First-principles data

hydroxylated monoclinic HfO2 (-111) facet with 2.3 terminal OH and 2.3 μ-OH groups per nm², Hf atom (bonded to 4 N, and to 2 O of the surface) of intact adsorbed Hf(NMe2)4, at a coverage of 0.76/nm²; r²SCAN ΔSCF on r²SCAN+rVV10 geometries (remark: its lab check passed, but had no case like this; at best metastable, as a reacted form is lower; less sure for a transition metal in a compound); EB(Hf 4f7/2) − EB(substrate Hf 4f7/2): -0.38 eV; initial-state contribution to the substrate-referenced hafnium 4f7/2 binding-energy shift: -0.26 eV; final-state term of ΔEB(Hf 4f7/2) relative to the substrate peak: -0.12 eV
NH2-terminated α-cristobalite SiO2(101) (4.9 NH2/nm²), Hf atom (in Cl3Hf; bonded to 3 Cl, and to 3 N of the surface) of the adsorbed product of the step N-H* + HfCl4 → N-HfCl3* + HCl, at a coverage of 0.61/nm²; r²SCAN ΔSCF on r²SCAN+rVV10 geometries (remark: not checked against measurements; one of several forms of this termination; the surface is metastable, as it has a lower form; the product may have lower forms; less sure for a transition metal in a compound); ΔBE(Hf 4f7/2) vs. gas-phase HfCl4 (reference Hf bonded to 4 Cl): -3.20 eV; initial-state component of the Hf 4f7/2 binding energy shift with respect to Hf coordinated by 4 Cl atoms in gaseous HfCl4: -2.31 eV; screening term in ΔEB(Hf 4f7/2) relative to Hf bound to 4 Cl in HfCl4(g): -0.89 eV